First-principles data

Re at the Ge position in Ag$_{2}$CdGeS$_{4}$ in Pmn2$_{1}$ (on 1 of 4 sublattice sites) was studied in hybrid DFT (HSE06) (remark: doubtful), where its theoretical largest spacing between adjacent energy levels near the Fermi level equals 0.870 eV. Experimentally, undoped Ag2CdGeS4 (orthorhombic) has a band gap of 2.32 eV.
Within hybrid DFT (HSE06), a neutral missing P atom in Sc$_{3}$P in Pnma (cell size N$_{atoms}$ = 32) is found to have an average DOS within approximately ±0.4 eV of the Fermi level of 0.603 states/eV per atom.
Within DFT (PBEsol), NiAlS$_{2}$ in I-42d is found to have an enthalpy of formation of -0.74 eV atom⁻¹.
ordered Hf$_{0.25}$Zr$_{0.25}$Ti$_{0.5}$N in R-3m was studied in TM, where its average DOS within approximately ±0.2 eV of the Fermi level equals 0.392 states/eV per atom.